NaLaNb2O7 [I-4m2, no. 119] | r2SCAN | average net Bader charge per Na atom 0.90 e | average net Bader charge per La atom 2.20 e | average net Bader charge per Nb atom 2.85 e | average net Bader charge per O atom -1.26 e
Na2TlPbCl6 [R3] | r2SCAN+rVV10 | per-atom electron population of the occupied Tl(6s) states 1.5 | band center ε_6s − E_VBM of occupied Tl states -4.36 eV | per-atom electron population of the occupied Tl(6p) states 1.1 | per-atom electron population of the occupied Pb(6s) states 1.9 | band center ε_6s − E_VBM of occupied Pb states -6.69 eV | per-atom electron population of the occupied Pb(6p) states 1.2
MgPd2In3 [Cmcm] | r2SCAN | Pd NQCC (absolute value) 22.9 MHz | frequency of the uppermost Pd NQR line 6.37 MHz
BYF [P4/mmm, no. 123] | r2SCAN | electron DOS mass m_de 0.78 m_e | effective density of states at the conduction band edge at 300 K 1.7e+19 cm⁻³ | gap to the next-higher conduction band 0.25 eV | m_h* 3.2 m_e | effective hole mass for density of states calculations 5.2 m_e | valence-band effective DOS at 300 K 3e+20 cm⁻³